First-principles data

Crystal & Space group & System & Theory & Remark & Result & experiment \\
\hline
tetragonal Pd5Ag2Sb & I4/mmm & - & r2SCAN & - & magnetic moment 0.00 μB/atom & - \\
orthorhombic PbS3 & Aea2 & - & r²SCAN+rVV10 & - & computed least direct gap 1.60 eV & - \\
trigonal Ti8O & P-3m1 & - & r2SCAN & - & volume 15.6 Å³/atom & - \\
O'-form P2O5 & - & - & HSE06 & - & computed band gap 7.44 eV & P2O5 (amorphous): optical gap 8.6 eV (UV absorption edge) \\
trigonal Ni25Si9 & P3 & without spin polarization & r2SCAN & - & volume 10.6 Å³/atom & - \\
LiZrSb & P4/nmm & - & r2SCAN & - & shear modulus 43 GPa; Young's modulus 108 GPa & - \\
cubic KPb15Se16 & Im-3m & - & r²SCAN+rVV10 & - & bulk modulus 53 GPa & - \\
β-MgMoO4 & C2/m & - & r2SCAN & - & formation energy -2.49 eV/atom & formation enthalpy -329.9 kcal/mol (298 K) \\
beta-Mn-type Pd3Ag2S & - & (111) slab & r2SCAN & - & surface energy 0.94 J/m2 & - \\
PrRhIn & P-62m & - & r2SCAN & 4f moments left out & magnetic moment 0.00 μB/atom & - \\
monoclinic ZrWAl6 & C2/m & - & r2SCAN & - & formation energy -0.34 eV/atom & - \\
W15IrC16 & Fmm2 & - & r2SCAN & - & density 15.69 g/cm³; energy above competing phases 70 meV/atom; cohesive energy 7.87 eV/atom; states at Fermi level 0.15 per eV per atom & - \\